Simulation summary

formula, symmetry, system, method, remark, result
amorphous In-Ga-Zn oxide (In:Ga:Zn = 2:3:1), -, "In atom (neighbours O at 2.06, 2.13, 2.14, 2.19, 2.26 and 2.53 Å; nearest metal Ga at 3.07 Å; 4.97 Å from the defect) at an O vacancy holding one H (charge 0; as H on metal; the missing O was bonded to 2 In and 2 Ga; nearest metals In at 1.7 Å, Zn at 1.8 Å, Ga at 2.2 Å, Ga at 3.2 Å and Ga at 3.6 Å)", HSE06 on r2SCAN geometries, not checked against measurements; a learned potential made the glass; it may ionize in a larger cell; this method's Ga and In couplings were 30 to 70% too small in two measured radicals; the isotropic part lacks core polarization; this form is never the stable one in HSE06, A_iso(¹¹⁵In) 94.0 MHz; A_min(¹¹⁵In) (hyperfine principal value of smallest magnitude) 92.0 MHz; ¹¹⁵In hyperfine coupling tensor principal component (intermediate in magnitude) 92.0 MHz; ¹¹⁵In hyperfine coupling tensor principal component (largest in magnitude) 97.0 MHz
InGaZnO₄ with an amorphous structure, -, "Zn atom (bonded to 4 O; 3.64 Å from the defect) at an O vacancy holding one H (charge -1; as H on metal; the missing O was bonded to 2 Ga and 1 Zn; nearest metals Zn at 1.6 Å, Ga at 1.8 Å, Ga at 1.9 Å, Zn at 3.2 Å and In at 3.3 Å)", r²SCAN, "not checked against measurements; a learned potential made the glass; it may ionize in a larger cell; metals trap two of the electrons, and in HSE06 such forms are almost never as stable as charge +1; without the cell's charged background, about 0.2 eV higher per unit of positive charge; with the core hole its sign may differ", initial-state ΔBE(Zn 1s) vs. the Zn mean in the defect-free film -0.48 eV; initial-state zinc 1s core-electron binding energy minus that of the same atom without the defect 0.04 eV
•Ga≡N3 defect near the interface of Si₃N₄ on polar-face GaN, -, "0.6 Å into the GaN from interface 1, the Ga face, (0001), of GaN against Si3N4, total charge 0, reaction: Ga• + H2 → Ga-H + H", HSE06 + transition-state theory with a kT/h prefactor, "one path at one site in one model; the released atom ends up bonded, not free; not checked against measurements", "log10 kf (kf in s⁻¹, ZPE-corrected) at 125 °C 6.0; log10 kf (kf in s⁻¹, ZPE-corrected) at 400 °C 9.1; log10 kr (s⁻¹, ZPE-corrected, T = 125 °C) -2.2; log10 kr (s⁻¹, ZPE-corrected, T = 400 °C) 4.2"
beta-Si3N4, P63/m, "C on Si's site next to interstitial H, net spin 0 μB at charge +1 and 1 μB at charge 0", HSE06, one charge is never the lowest (negative U), ΔQ in the one-dimensional configuration coordinate diagram (+1/0) 1.38 amu^½ Å; maximum atomic displacement between charge states +1 and 0 0.86 Å
hexagonal GaN (P63mc) with Ge substituting for 2.78% of the N atoms (1.2×10²¹ cm⁻³), -, "periodic neutral impurities, r2SCAN lattice of the undoped host, spin-orbit coupling neglected", HSE06 on r2SCAN geometries, not checked against measurements, total spin moment per impurity 1 μ_B; local magnetization on Ge 0.27 μ_B; magnetic moment on the nearest neighbors of Ge 0.16 μ_B
cluster of 4 Pt atoms on Cu(111), -, most stable isomer lying flat on the surface, r2SCAN+rVV10, -, smallest Pt-Pt separation within the cluster 2.53 Å; d_min to surface Cu 2.45 Å; Bader net charge on the supported cluster (positive = electron-deficient) -1.22 e; net Hirshfeld spin moment of the cluster 0.9 μ_B; adhesion energy relative to the free cluster frozen in its supported geometry (positive = bound) 11.20 eV
PtHg, P4/mmm, r2SCAN structure, LAK, -, "resistivity–mean free path product for transport along a, constant-λ approximation 15.0 ×10⁻¹⁶ Ω m²; product of bulk resistivity and electron mean free path for current along c, with constant mean free path 8.89 ×10⁻¹⁶ Ω m²; resistivity-mean free path product ρλ in the constant-λ approximation (from the orientationally averaged conductivity) 12.2 ×10⁻¹⁶ Ω m²"
elementary step cyclo[C(CH)CHCHCHCH]* → cyclo[C(C)CHCHCHCH]* + H* on the Rh(111) surface, -, -, harmonic transition-state theory on optB88-vdW//rev-vdW-DF2, the same calculation in rev-vdW-DF2 missed its lab check on barriers, "lg(k_fwd/s⁻¹) at 200 °C 7.3; lg(k_fwd/s⁻¹) at 300 °C 8.4; lg(k_fwd/s⁻¹) at 400 °C 9.1; log₁₀(k_−1/s⁻¹), reverse step, per site with θ = 1 for each reacting adsorbate, T = 300 °C 8.1"
the reaction Ru(PhEt)(chd)* → Ru(cyclo[C(CHCH3)CHCHCHCHCH])(chd)* + H* on Ru(0001), -, "PhEt: ethylbenzene, chd: 1,3-cyclohexadiene", r2SCAN+rVV10//rev-vdW-DF2, the same calculation in rev-vdW-DF2 missed its lab check, "forward barrier Ea,fwd, referenced to the adsorbed reactant 0.29 eV; saddle-point energy with respect to the gaseous reactant -2.10 eV"
amorphous InGaZnO_x (In/Ga/Zn molar ratio 1/1/4), -, "Zn atom (neighbours O at 1.90, 1.92 and 1.94 Å; nearest metal Zn at 2.91 Å; 2.16 Å from the defect) at an O vacancy (charge +1; the missing O was bonded to 1 In, 1 Ga and 1 Zn; nearest metals In at 1.9 Å, Zn at 2.2 Å, Ga at 2.8 Å, Zn at 3.1 Å and Zn at 3.3 Å)", HSE06 on r2SCAN geometries, a learned potential made the glass; it may ionize in a larger cell; this form is never the stable one in HSE06, s-orbital spin population in the atom's PAW sphere 0.007 electrons; l = 1 projected spin population in the atom's PAW augmentation sphere 0.005 electrons; atomic d spin population ρd within the PAW radius 0.004 electrons
gaseous Fe(CO), -, name: carbonyliron, B2GP-PLYP-D3(BJ)//ωB97X-D3(BJ), this method's mean absolute error is over its lab check's limit; a ground state's spin is unsure; the neutral has a lower form, adiabatic ionization energy (AIE) 6.60 eV
"freestanding HfO₂ membrane with (001) faces and 6 cation layers, derived from the monoclinic P21/c polymorph", -, after adsorption of 3 H₂O per 26 Å² on each of the two surfaces, HSE06 on r2SCAN+rVV10 geometries, not checked against measurements, E − E_ref (ref.: bulk monoclinic P21/c with isolated H₂O at 0 K) -81.4 meV per cation
zinc-blende Si₀.₅Ge₀.₅, -, "complex of a silicon vacancy and interstitial fluorine, alloy with ordered site occupancy, spin-only moment 0 μ_B at charge state +1, 1 μ_B at charge state 0", r²SCAN, "the same atoms are lower as another defect; from an extrapolated curve; such barriers missed their lab check, and real ones can be far lower", "classical thermal barrier for electron capture from the 1D configuration-coordinate model, starting charge state +1 1.78 eV"
amorphous In-Ga-Zn oxide (In:Ga:Zn = 4:2:3), -, "10 non-hydroxyl O atoms (those within 4 Å of the defect) at interstitial H (charge +1; as a hydroxyl; nearest metals In at 2.6 Å, In at 2.7 Å, Zn at 2.9 Å, In at 3.2 Å and In at 3.3 Å)", r²SCAN, "not checked against measurements; a learned potential made the glass; without the cell's charged background, about 0.2 eV higher per unit of positive charge", average defect-induced change in the initial-state O 1s binding energy of the same atoms 0.20 eV
substitutional F at the O site in a-InGaZnO with In:Ga:Zn = 3:1:1, -, "parent site O, CN = 4: Zn (2.07 Å), In (2.12, 2.16, 2.22 Å)", DD-PBE0, a learned potential made the glass; not checked against measurements; one site in one model, "V_O filling energy per ½F₂ (charge 0 vacant, +1 occupied, εF at the CBM, negative if energy is released) -4.47 eV; V_O filling energy per ½F₂ (charge +2 vacant, +1 occupied, εF at the CBM, negative if energy is released) -5.18 eV"
amorphous In-Ga oxide (In:Ga = 1:1), -, "O vacancy (charge +1; the missing O was bonded to 3 Ga; nearest metals Ga at 1.9 Å, Ga at 2.1 Å, Ga at 2.3 Å, Ga at 3.3 Å and In at 3.4 Å)", HSE06 on r2SCAN geometries, not checked against measurements; a learned potential made the glass; the structure isn't a minimum in HSE06; it may ionize in a larger cell; this form is never the stable one in HSE06, "standard deviation of the full EPR spectrum due to In, Ga and H hyperfine splittings 70.5 mT; rms width of the whole ESR spectrum from In, Ga and H hyperfine coupling with the dominant nucleus omitted 22.6 mT; spin PR (fraction of the ~180-atom supercell) 0.039"
W(001)/Hf₀.₅Zr₀.₅O₂ (orthorhombic)/W(001) + 6.0 O/nm², -, O atom (bonded to 2 Zr at 2.02 to 2.04 Å and 1 W at 2.17 Å; 2.7 Å from the defect's centre; 2.1 Å into the orthorhombic Hf0.5Zr0.5O2 from the electrode's outer plane that the polarization points towards) at Cl on O's site (1.5 Å into the orthorhombic Hf0.5Zr0.5O2 from the electrode's outer plane that the polarization points towards) in a stack, r2SCAN ΔSCF, "atoms' shifts narrowly missed their lab check; one small model of the interface; the stack has a lower, rebuilt form; includes a wider rearrangement of the stack", O 1s BE shift vs. the same atom without the defect 0.41 eV
As₂Se₃, #12, "copper-for-arsenic substitution, Wyckoff letter i, multiplicity 4, bonded to 6 Se, mean bond length 2.68 Å", DD-RSH-CAM, this charge state isn't settled, "closest copper–selenium distance, charge state +2 2.39 Å; off-centre displacement of the Cu atom at charge +2 0.96 Å; closest copper–selenium distance, charge state -1 2.45 Å; off-centre displacement of the Cu atom at charge -1 0.10 Å; closest copper–selenium distance, charge state -2 2.45 Å; off-centre displacement of the Cu atom at charge -2 0.64 Å"
polar o-Hf₀.₅Zr₀.₅O₂ with 9.38% of the cations replaced by Ti, -, "fully relaxed Zr₁₅Hf₁₄Ti₃O₆₄ supercell, one special quasi-random structure", LDA, not checked against measurements, "polycrystalline bulk modulus in the Hill approximation 203 GPa; isotropic aggregate shear modulus, (GV + GR)/2 109 GPa"
"freestanding (100)-oriented Hf₀.₅Zr₀.₅O₂ thin film 8 cation layers thick, cut from the ferroelectric orthorhombic Pca2_1 phase", -, "clean slab, polar axis along c, alternating Hf/Zr layers, in-plane lattice constants optimized, areas and face polarity labels taken from the as-cut slab", r2SCAN+rVV10, "not checked against measurements; the film left that phase as it relaxed, and what it became depends on the search", "cation interlayer distance d_1,2, counted from the positive polar face 2.462 Å; cation interlayer distance d_2,3, counted from the positive polar face 2.733 Å; cation interlayer distance d_3,4, counted from the positive polar face 2.446 Å; cation interlayer distance d_4,5, counted from the positive polar face 2.724 Å; cation interlayer distance d_5,6, counted from the positive polar face 2.447 Å; cation interlayer distance d_6,7, counted from the positive polar face 2.733 Å"
gas-phase dissociation Zr(NEt2)2 → Zr(NEt2) + NEt2, -, -, B2GP-PLYP-D3(BJ)//ωB97X-D3(BJ), not checked against measurements; a ground state's spin is unsure, bond dissociation energy D_0 3.91 eV
L12 Mg₃In, #221, -, r2SCAN + Boltzmann transport with electron-phonon scattering, this method missed its lab check, resistivity due to electron-phonon scattering at 295 K 6.12 μΩ-cm; EMFP at 295 K (ρλ product / phonon-limited resistivity) 15.7 nm
dissociation of adsorbed AlF₂I into adsorbed AlFI and F on the Al/Rh-terminated RhAl(110) surface, -, -, harmonic transition-state theory on RPBE//rev-vdW-DF2, a pose with a barely broken bond is lower, "lg(k_fwd/s⁻¹) at 200 °C 7.3; lg(k_fwd/s⁻¹) at 300 °C 8.4; lg(k_fwd/s⁻¹) at 400 °C 9.1; log₁₀(k_−1/s⁻¹), reverse step, per site with θ = 1 for each reacting adsorbate, T = 300 °C 10.0"
bare Ru(0001) versus amorphous Si3N4 with 4.3 F and 4.3 NH per nm², -, "initial uptake of tricarbonyl(trimethylenemethane)ruthenium after the inhibitor aniline (100 Pa; a full layer wherever it stays), precursor pressure of 10 Pa", transition-state theory on rev-vdW-DF2//r2SCAN+rVV10 (no better than guessing on published processes), "this method missed its lab check on sticking probabilities; first steps on ideal surfaces, not a film's selectivity; one patch of a glass that a learned potential made; the slab has a lower form; this approach missed its lab check on selectivity; uptake on Ru(0001) may be too high; uptake on fluorinated Si3N4 may be too low", log10 of the uptake rate on Ru(0001) over that on fluorinated Si3N4 (150 °C) 15.9
amorphous In-Ga-Zn oxide (In:Ga:Zn = 1:3:2), -, "O atom (bonded to 2 Ga and 1 Zn; 3.73 Å from the defect) at an O vacancy holding one H (charge -1; as H on metal; the missing O was bonded to 1 Ga and 3 Zn; nearest metals Ga at 1.6 Å, Zn at 1.6 Å, Ga at 2.0 Å, Ga at 3.2 Å and Ga at 3.3 Å)", r²SCAN, "such values missed their lab check; a learned potential made the glass; it may ionize in a larger cell; metals trap two of the electrons, and in HSE06 such forms are almost never as stable as charge +1", ¹⁷O quadrupole coupling C_Q (eQV_zz/h) 5.14 MHz; quadrupolar asymmetry parameter ηQ 0.33
tetragonal (P42/nmc) ZrO2 with Ag on 6.25% of the cation sites and compensating vacancies on 4.69% of the O sites, -, "stress-free, one quasi-random Zr30Ag2O61 cell", LDA, not checked against measurements, average high-frequency dielectric constant ε∞ 5.56
amorphous In-Ga-Zn oxide (In:Ga:Zn = 5:1:6), -, "Zn atom (neighbours O at 1.94, 1.95, 1.97 and 2.23 Å; nearest metal Zn at 3.03 Å; 2.9 Å from the defect) at interstitial H (charge +1; as a hydroxyl; nearest metals Zn at 2.6 Å, Zn at 2.6 Å, In at 2.6 Å, Zn at 2.8 Å and Zn at 2.8 Å)", HSE06 ΔSCF on r2SCAN geometries, "not checked against measurements; a learned potential made the glass; includes a lasting rearrangement of the glass; without the cell's charged background, about 0.2 eV higher per unit of positive charge", ΔBE(Zn 2p) relative to the Zn mean in the defect-free film 0.13 eV
ZrN, #225, "free-standing 0.63 nm diameter [100] nanowire, 12 atoms per unit cell, composition Zr₆N₆, T = 300 K, transport along the wire axis", RPBE on rescaled r2SCAN geometries, not checked against measurements, G_ball 3.99 G₀; conductance per unit cross-section in the ballistic limit 0.969 ×10¹⁵ S/m²; ballistic conductance per area normalized to the bulk value 0.940; CRTA conductivity divided by the bulk value at identical τ 0.722
adsorbed SiF₃CH₃ on Si-terminated tetragonal WSi₂(112), -, -, rev-vdW-DF2, -, ZPE change on adsorption 0.01 eV; adsorbate net charge from Bader charge analysis -0.06 e; adsorption-induced work function shift Δφ for a surface area of 1.24 nm² per adsorbate 0.12 eV; maximum harmonic vibrational wavenumber of the adsorbate 3035 cm-1
CuAu-ordered Ga₀.₅Al₀.₅As, #115, "antimony-for-aluminum substitution, ordered alloy", DD-RSH-CAM, -, (2+/+) level relative to the valence band maximum 0.99 eV; (2+/+) level's depth below the conduction band minimum 1.04 eV; (+/0) level relative to the valence band maximum 1.36 eV; (+/0) level's depth below the conduction band minimum 0.67 eV
"Ge-substituted Hf₀.₅Zr₀.₅O₂ (monoclinic, P21/c) with a Ge cation fraction of 6.25%", -, "epitaxial constraint: polar phase (111), biaxial strain 0%, orientation of lowest energy for this phase, 1 SQS, Hf₁₅Zr₁₅Ge₂O₆₄", r2SCAN+rVV10, not checked against measurements; the monoclinic phase is strongly distorted, computed electronic band gap (counting any defect levels) 4.50 eV
isolated neutral Ni–Hf diatomic system, -, "head-on impact, CM-frame energies, lowest electronic state obtained", scalar-relativistic LDA, not checked against measurements, distance of closest approach at 300 eV 0.842 Å; distance of closest approach at 1000 eV 0.640 Å; distance of closest approach at 3000 eV 0.4666 Å